First-principles data

We ran ωB97M-V/C-PCM//B3LYP-D4 on the oxidation of the Si-Si bond in the SiF3-SiF3 cluster (a model for silicon) by H2O2 in aqueous medium (stepwise oxidation mechanism, 3 additional explicit waters, etchant concentration 1 mol/L) (remark: this method missed its lab check) and found that its free energy of the pre-reaction complex with respect to the isolated reactants at 25 °C is 2.8 kJ/mol, its G(first intermediate, adduct) − G(separated reactants) at 25 °C is 18.4 kJ/mol, its ΔG(IM2) relative to isolated reactants (adduct, T = 25 °C) is -7.3 kJ/mol, its TS3 free energy referenced to the free reactants (H transfer, 25 °C) is 2.1 kJ/mol, its Gibbs free energy change for forming the third intermediate (adduct) from the isolated reactants at 25 °C is -1.7 kJ/mol and its relative Gibbs energy of intermediate 4 (adduct, 25 °C, separated reactants taken as zero) is -2.2 kJ/mol.
We ran PBEsol on HSE06 geometries on an Os dopant on a Ga site in GaN (charge 0, spin 1/2, about Cs symmetry, nucleus: Ga with 4 N at 1.92 to 1.95 Å, 3.36 Å from the atom with the most spin, mean of 2 alike) and found that its ⁶⁹Ga quadrupole coupling constant is -3.18 MHz and its Voronoi spin population of the atom is 0.020 electrons.
When N on O's site next to Sc on Zr's site in monoclinic ZrO2 in P21/c (charge -1, spin 1/2, on the O site with 4 Zr at a mean 2.21 Å, about C1 symmetry, nucleus: N with 3 Zr at 2.15 to 2.21 Å and 1 Sc at 2.56 Å, part of the defect and with the most spin) is calculated with DD-PBE0 on HSE06 geometries (remark: this charge is never the stable one), the isotropic part of the nitrogen-14 hyperfine tensor is 14.5 MHz, the axial part b of the ¹⁴N hyperfine interaction (A∥ = a_iso + 2b) is 35.3 MHz, the CQ(¹⁴N) is 6.11 MHz and the Voronoi spin population of the atom is 0.798 electrons.
When Ni interstitial migration in InP (path: the lowest for long-range travel, charge 0) is calculated with r²SCAN (remark: this method missed its lab check), the lowest eigenvalue of the saddle-point elastic dipole tensor relative to the orientation-averaged ground state (positive for lattice expansion) is -3.0 eV, the middle eigenvalue of ΔP = P_saddle − ⟨P_ground state⟩, with ⟨ ⟩ the average over orientations (positive for lattice expansion) is -2.9 eV and the largest principal value of the saddle-point elastic dipole tensor relative to the orientationally averaged ground-state dipole tensor (positive for lattice expansion) is 5.0 eV.
We ran PBEsol on HSE06 geometries on a W dopant on a Hf site paired with a La dopant on a Hf site in ordered Hf0.5Zr0.5O2 in No. 7 (polar orthorhombic phase, Hf and Zr in alternate (001) planes, charge -1, spin 1, about C1 symmetry, nucleus: Zr with 7 O at 2.03 to 2.26 Å, 3.45 Å from the atom with the most spin) (remark: not checked against measurements) and found that its e²qQ/h (⁹¹Zr) is 21.1 MHz.
When diffusion of the N vacancy in bulk rock-salt ZrN is calculated with GGA-PBEsol (remark: not checked against measurements), the migration barrier Em is 3.62 eV.
We ran HSE06 on r²SCAN geometries on an O atom (bonded to 2 In and 2 Zn; 3.08 Å from the defect) at interstitial H (charge -1; as H on metal; nearest metals Zn at 1.7 Å, In at 1.9 Å, In at 2.2 Å, In at 2.8 Å and In at 3.2 Å) in amorphous In-Ga-Zn oxide (In:Ga:Zn = 3:1:2) (remark: such values missed their lab check; a learned potential made the glass; usually not the lowest form at this charge) and found that its NQCC C_Q for ¹⁷O is 1.85 MHz.
We ran binary-encounter-Bethe (BEB) theory on G0W0 levels//ωB97X-D3(BJ) on gaseous NbF5(PMe3) (name: pentafluoro(trimethylphosphine)niobium) (remark: not checked against measurements) and found that its electron-impact total ionization cross section (TICS) at 100 eV is 21.9 Å², its electron-impact total ionization cross section (TICS) at 200 eV is 18.7 Å², its electron-impact total ionization cross section (TICS) at 500 eV is 11.7 Å² and its electron-impact total ionization cross section (TICS) at 1000 eV is 7.27 Å².